Simulation summary

| compound | symmetry | functional | shear modulus of elasticity [GPa] | Young's modulus E [GPa] |
|---|---|---|---|---|
| PbMgCd4O8H6F4 | Pm, No. 6 | r2SCAN+rVV10 | 34 | 93 |